Simulation summary

Task: estimate the optB88-vdW result for Se substituting for P (site 2 of 6) in WMo3P6As2 (Cm) (1 in 18).
Answer: density of states within about 0.4 eV of the Fermi level 0.227 states/eV per atom

Q: What does HSE06 give for the neutral V_Ga defect (12-fold site) in SrZn₃Ga₉ (#2) (26-atom cell) (remark: doubtful: a label or description may not fit the structure that was computed)?
A: The density of states within about 0.4 eV of the Fermi level is 0.313 states/eV per atom.

Q: What does r2SCAN give for the Sb_Sn defect (site 3 of 3) in Sn₃Ge₄ (#2) (1 in 12)?
A: The density of states within about 0.4 eV of the Fermi level is 0.151 states/eV per atom.

Task: estimate the PBEsol result for the neutral V_Ca defect in CaGa₃Al (#107) (25-atom cell).
Answer: density of states within about 0.4 eV of the Fermi level 0.290 states/eV per atom

Task: estimate the optB88-vdW result for the Cu_Ni defect in Zr₂Ir₂CoNiAl₂ (#115) (1 in 4).
Answer: density of states within about 0.4 eV of the Fermi level 0.572 states/eV per atom, spin polarisation near the Fermi level 10.31 % and largest spin moment on one atom 1.021 μB

Q: What does LDA give for Mn (#63)?
A: The density of states within about 0.4 eV of the Fermi level is 1.323 states/eV per atom.

Task: estimate the r²SCAN+SOC result for the neutral V_La defect (next to 1 La, 12 Ni and 3 Y) in La₃YNi₈ (#8) (36-atom cell).
Answer: density of states within about 0.4 eV of the Fermi level 0.681 states/eV per atom

Q: What does r2SCAN give for Ru substituting for Mo in W2MoAl3N6 (P3m1) (1 in 4) (remark: doubtful: the cells may differ in a second way, such as a distortion that only some of them made, so their differences needn't come from the stated change)?
A: The density of states within about 0.4 eV of the Fermi level is 0.232 states/eV per atom, the spin polarisation near the Fermi level is -10.27 %, the net spin moment of the cell is 3.089 μB and the largest spin moment on one atom is 0.416 μB.